First-principles data

[r²SCAN] alpha-AlNaO2 (R-3m, rhombohedral), +1% axial strain in the [1-100] direction: ε(0) = 8.1
[r²SCAN] ilmenite-type ZnSiO3 (R-3): ε(0) = 12.5